Computed values

monoclinic TaNb2Se6 in C2/m, (001) plane strained biaxially by +1.5%; PBEsol; density of states within about 0.2 eV of the Fermi level 0.471 states/eV per atom
monoclinic In2Ga3Al3N8 in Cm, +1.5% strain applied along the [001] axis; PBE (remark: doubtful: the differences between the cells may be largely numerical noise or rounding); mean electron effective mass 0.17 electron masses
ZrAl2Sn in Pmm2, +2% uniaxial strain along [100]; revPBE+SOC; density of states within about 0.2 eV of the Fermi level 0.431 states/eV per atom
trigonal NiPd in P-3m1, uniaxially strained by -1.5% along [11-20], zero transverse strain; CHGNet 0.3.0 (machine-learned potential); energy relative to the unstrained cell 2.822 meV/atom; uniaxial stress, positive in tension -4.554 GPa
α-CsSnI3 in Pm-3m, +0.8% strain applied along the [001] axis; r2SCAN; density 4.289 g/cm³; mean distance to the nearest neighbour 3.383 Å; shortest distance from I to its first shell of neighbours 3.119 Å; longest distance from I to its first shell of neighbours 3.146 Å; mean transverse strain -0.089 %
MoTe2, 2D slab, +1.5% in-plane uniaxial strain perpendicular to the shortest lattice vector; PBEsol; electron affinity 3.7 eV
orthorhombic HfPbSi2O8 in Imm2, P = 5 GPa; HSE06@PBE; computed smallest direct gap 3.336 eV
tetragonal Zn5S2Se3 in I-4m2, (100) plane strained biaxially by +0.5%; PET-OMAD-S (machine-learned potential); volume 21 Å³ per atom